First-principles data

an isolated pair of neutral Al and Te atoms, lowest electronic state found, positive if the Te end is positive
functional: scalar-relativistic r2SCAN
dipole moment (1.1 Å apart): 1.21 D
dipole moment (1.2 Å apart): 0.83 D
dipole moment (1.3 Å apart): 0.43 D
dipole moment (1.4 Å apart): 0.02 D
dipole moment (1.5 Å apart): -0.39 D
dipole moment (1.6 Å apart): -0.78 D